PBE+SOC predicts that cubic rubidium trifluorocadmate (Pm3̄m, cubic) has a m_e* of 0.43 m_0.
GLLB-SC predicts that HfGe4SiN8 (C2/m) has a m_e* of 0.20 m_0.
vdW-DF-cx gives the lead hafnium tin oxide Pb₂HfSnO₆ (Pmm2, orthorhombic) a m_e* of 0.42 m_0.
SCAN gives LaScO3 (R-3c) a m_e* of 1.16 m_0.
BLYP+D3 predicts that the cadmium zinc telluride Cd₂ZnTe₃ (Cm, monoclinic) has a m_e* of 0.05 m_0.
PBE+D3(BJ) gives Se₃Cl₂ (P2₁/c, monoclinic) (remark: doubtful) a m_e* of 0.95 m_0.
PBEsol gives KCO₂ (Pbam, orthorhombic) (+4.5% shear, axes [010] and [001]) a m_e* of 1.46 m_0.
LAK predicts that Al₂InP₂As (P3m1, trigonal) has a m_e* of 0.37 m_0.
LDA gives CdS (P63mc) (+2.4% shear strain between [11-20] and [1-100]) a m_e* of 0.08 m_0. When unstrained CdS (phase not stated) is measured, the electron mass is 0.21 m_e (weighted average over directions).
PBEsol gives HfLu₄O₄Se₄ (C2/m, monoclinic) a m_e* of 0.30 m_0.
PBE gives the calcium indium zirconium oxide CaIn₂ZrO₆ (R32, rhombohedral) (fixed PbIn₂ZrO₆ cell) a m_e* of 0.45 m_0.
PBE+D3(BJ) gives the silver bismuth chloride AgBiCl₄ (C2/m, monoclinic) a m_e* of 0.78 m_0.
PBE gives SnSi₆C₇ (R3m, rhombohedral) (uniaxial strain ε = +3% along [112̄0]) a m_e* of 0.39 m_0.
LDA predicts that ZrSi7C8 (P3m1) (remark: doubtful) has a m_e* of 0.95 m_0.
AM05 gives the barium strontium hafnium oxide BaSrHf₂O₆ (P4/mmm, tetragonal) (uniaxially strained by +2% along [001], zero transverse strain) a m_e* of 0.47 m_0.
PBEsol predicts that Si5GeN8 (Cc) (+1% biaxial strain in the (001) plane) has a m_e* of 0.49 m_0.
GLLB-SC gives SiGe₃O₈ (C2, monoclinic) (-0.8% biaxial strain parallel to (010)) a m_e* of 0.58 m_0.
r2SCAN predicts that manganous oxide (MnO) (R3̄m, rhombohedral) (-1.5% biaxial strain parallel to (0001)) has a m_e* of 0.33 m_0.
PBEsol gives anhydrous cadmium sulfate (CdSO₄) (Cmcm, orthorhombic) (fixed MgSO₄ cell) a m_e* of 0.43 m_0.
r2SCAN predicts that the scandium indium nitride ScInN₂ (P4/mmm, tetragonal) has a m_e* of 0.14 m_0.
WC predicts that the calcium zirconium hafnium oxide Ca₂ZrHfO₆ (R3m, rhombohedral) has a m_e* of 0.48 m_0.
PBEsol gives Ga₆P₅As (P4̄m2, tetragonal) (remark: doubtful) a m_e* of 0.37 m_0.
PBE predicts that the rubidium silver gold sulfide RbAgAu₆S₄ (Cm, monoclinic) (uniaxial strain ε = -2% along [010]) has a m_e* of 1.23 m_0.
PBE gives titanium orthosilicate (TiSiO₄) (P3̄m1, trigonal) a m_e* of 1.27 m_0.